Simulation summary

r2SCAN+rVV10 gives the reaction Ta-O + H2 → Ta-H + H-O of one molecule with one Ta-O bond in Ta$_2$O$_5$ (amorphous) (in the product state after cleavage of one typical Ta–O bond (length 2.02 Å, Ta–O–Ta angle 167°, Ta center bound to 6 O, departing O to 2 Ta)) (remark: a learned potential made the glass; other bonds change too; reducing the cations instead may be far more favourable; the attacked bond doesn't fully break) a Ta(attacked)–O(leaving) distance of 2.15 angstrom, a Ta–H distance (attacked atom to the molecule's attacking atom) of 2.01 angstrom, an interatomic distance between the reacting molecule's attacking H and the migrating H of 3.07 angstrom and a distance between the leaving O and the transferred H of 0.97 angstrom.